At the DFT-HSE06 level, orthorhombic GaSr3Sb3 [Cmce] shows a calculated lowest direct bandgap of 0.56 eV, a calculated band gap with SOC of 0.34 eV and a calculated minimum direct band gap with spin-orbit coupling of 0.34 eV.
At the DFT-HSE06 level, AgNbS4 [P1] shows a calculated lowest direct bandgap of 2.00 eV and a calculated band gap with SOC of 1.95 eV.
According to DFT-r2SCAN, Cs2HgPu3O12 [C2/m] has a calculated lowest direct bandgap of 1.14 eV and a calculated band gap with SOC of 0.83 eV.
According to DFT-HSE06, monoclinic MnBr4 [C2/c] has a calculated lowest direct bandgap of 0.48 eV.
According to DFT-HSE06, triclinic Ni2FeV3P6O24 [P1] has a calculated lowest direct bandgap of 1.73 eV.
At the r2SCAN+rVV10 level, rhombohedral Cd2Mg2RbAs3 [R-3m] shows a calculated lowest direct bandgap of 0.59 eV.
According to r2SCAN+U, hexagonal PtFe2Ba3O9 [P63mc] has a calculated lowest direct bandgap of 0.22 eV and a calculated band gap with SOC of 0.13 eV.
At the DFT-HSE06 level, rhombohedral Ba3NaSbO6 [R-3c] shows a calculated lowest direct bandgap of 4.83 eV, a calculated band gap with SOC of 4.69 eV and a calculated minimum direct band gap with spin-orbit coupling of 4.82 eV.
According to DFT-HSE06, orthorhombic AmI3 [Cmcm] has a calculated lowest direct bandgap of 0.64 eV.
At the DFT-HSE06 level, orthorhombic HgAg2SiTe2Se2 [Fmm2] shows a calculated lowest direct bandgap of 0.78 eV, a calculated band gap with SOC of 0.62 eV and a calculated minimum direct band gap with spin-orbit coupling of 0.67 eV.
According to DFT-HSE06, monoclinic Na3BP2O8 [C2/c] has a calculated lowest direct bandgap of 7.19 eV and a calculated band gap with SOC of 7.19 eV.
According to r2SCAN+rVV10, monoclinic C12H10N2PtS2 [C2/c] has a calculated lowest direct bandgap of 1.04 eV and a calculated band gap with SOC of 1.04 eV.
At the DFT-HSE06 level, orthorhombic AgSmBaS3 [Cmcm] (remark: 4f levels left out) shows a calculated lowest direct bandgap of 2.72 eV.
According to r2SCAN+rVV10, monoclinic ScTl2SbTe4 [P2/m] has a calculated lowest direct bandgap of 0.83 eV and a calculated band gap with SOC of 0.00 eV.
At the DFT-HSE06 level, BaZrH2Cl8 [P-1] shows a calculated lowest direct bandgap of 4.66 eV and a calculated band gap with SOC of 4.60 eV.
At the DFT-HSE06 level, trigonal NpNiAgO6 [P-31c] shows a calculated lowest direct bandgap of 0.26 eV.
At the DFT-HSE06 level, monoclinic NaInCr2O8·2H2O [C2/m] shows a calculated lowest direct bandgap of 4.09 eV and a calculated band gap with SOC of 4.09 eV.
At the DFT-HSE06 level, monoclinic Al3PuB4O12 [C2] shows a calculated lowest direct bandgap of 3.72 eV.
According to DFT-HSE06, Tl2PbCl2F2 [I4/mmm] has a calculated lowest direct bandgap of 3.66 eV, a calculated band gap with SOC of 3.12 eV and a calculated minimum direct band gap with spin-orbit coupling of 3.12 eV.
At the DFT-HSE06 level, triclinic C5H6ClN3O2 [P-1] shows a calculated lowest direct bandgap of 3.19 eV and a calculated band gap with SOC of 3.19 eV.
According to DFT-HSE06, monoclinic Gd2SCl4 [C2/c] has a calculated lowest direct bandgap of 4.68 eV.
According to DFT-HSE06, orthorhombic Ba2P2O7 has a calculated lowest direct bandgap of 6.97 eV and a calculated band gap with SOC of 6.97 eV.
At the DFT-HSE06 level, monoclinic Hg2SICl [C2/m] shows a calculated lowest direct bandgap of 2.17 eV, a calculated band gap with SOC of 2.00 eV and a calculated minimum direct band gap with spin-orbit coupling of 2.01 eV.
At the DFT-HSE06 level, monoclinic MgLiKBr4 [P21/m] shows a calculated lowest direct bandgap of 5.21 eV and a calculated band gap with SOC of 5.15 eV.
According to DFT-HSE06, C13H10N4 [Cc] has a calculated lowest direct bandgap of 1.98 eV and a calculated band gap with SOC of 1.99 eV.
According to r2SCAN+U, trigonal NpInCdCl6 [P-31c] has a calculated lowest direct bandgap of 2.77 eV and a calculated band gap with SOC of 2.42 eV.
At the DFT-HSE06 level, tetragonal Zn2K3HF6 [I4/mmm] shows a calculated lowest direct bandgap of 6.45 eV and a calculated band gap with SOC of 5.12 eV.
According to DFT-HSE06, rhombohedral Al2ScCON [R-3m] has a calculated lowest direct bandgap of 1.91 eV and a calculated band gap with SOC of 1.09 eV.
At the DFT-HSE06 level, cubic AmCuF6 [Fm-3m] shows a calculated lowest direct bandgap of 2.42 eV.
At the DFT-HSE06 level, trigonal Np2SrK3O9 [P-3m1] shows a calculated lowest direct bandgap of 2.47 eV.
According to r2SCAN+rVV10, orthorhombic ZrAg2Cs2Se4 [C222] has a calculated lowest direct bandgap of 2.56 eV.
According to DFT-HSE06, monoclinic YbKSiS4 [P21] has a calculated lowest direct bandgap of 2.03 eV.